DFT results

compound & symmetry & theory & remark & top optical phonon [cm-1] \\
\hline
WRu2Ir & P4/mmm & BEEF-vdW & without LO-TO splitting & 185 \\